Simulation summary

TPSS predicts that Sr₂AsBr (R-3m) (+2.4% (0001) biaxial strain) has a calculated electronic band gap of 1.51 eV. r²SCAN predicts that B₂AsSb (R3m) (+0.8% (0001) biaxial strain) has a calculated electronic band gap of 0.88 eV. TASK predicts that BeAg2SiS4 (I-4) (on the lattice of BeAg2GeS4) has a calculated electronic band gap of 3.51 eV. B1WC gives SiSn (P-6m2) (at 2 GPa) a calculated electronic band gap of 0.90 eV. LDA gives AlGaAs₂ (P3m1) (+1.5% (0001) biaxial strain) a calculated electronic band gap of 0.53 eV. DD-RSH-CAM+SOC predicts that Rb₄Fr₂I₅Br (C2/m) has a calculated electronic band gap of 6.04 eV. HSE06 predicts that Al₃AuNi₄ (P4/mmm) has a calculated electronic band gap of 0.00 eV. mBEEF predicts that NbW₃C₄ (Cmm2) has a calculated electronic band gap of 0.00 eV. r²SCAN predicts that PbGe3O8 (Cmmm) has a calculated electronic band gap of 0.96 eV. r²SCAN gives Co₂YMg₂ (I4/mmm) a calculated electronic band gap of 0.00 eV. HSE06 predicts that RuCoMo₄Nb₆ (I4/mmm) has a calculated electronic band gap of 0.00 eV. DD-RSH-CAM predicts that MgCaO₂ (Pmmn) (+1.6% (001) biaxial strain) has a calculated electronic band gap of 7.34 eV. MS-PBEl gives GaV₂C (P6₃/mmc) (+3% (0001) biaxial strain) a calculated electronic band gap of 0.00 eV. PBEsol gives AlLuY₂O₆ (R-3) (-2% (10-10) biaxial strain) a calculated electronic band gap of 3.98 eV. r²SCAN predicts that TiTaIn2 (P4/mmm) has a calculated electronic band gap of 0.00 eV. HSE12s+SOC gives TiW₂Si₂C₅ (R3m) (+3% axial strain in the [0001] direction) a calculated electronic band gap of 0.00 eV.